cubic K1 La1 Mg1 Mo1 O6 (F-43m, no. 216) by DFT (LDA) (remark: doubtful: it includes the strain energy of another functional's geometry) → enthalpy of formation -2.85 eV/atom
SnZr2CGe2 (P3m1) by r2SCAN+rVV10 → enthalpy of formation 0.21 eV/atom